Computed values

formula; space group; method; m_h* (harmonic average over directions) [m₀]
monoclinic Al2GaN4Sc; P2/m, No. 10; mBJ; 0.659